Calculated properties

Formula & Symmetry & Case & Method & Longest distance from Lu to its first shell of neighbours [Å] & Mean transverse strain [%] \\
\hline
M'-LuTaO4 & P2/c & +2% uniaxial strain along [010] & PBEsol & 2.606 & -0.347 \\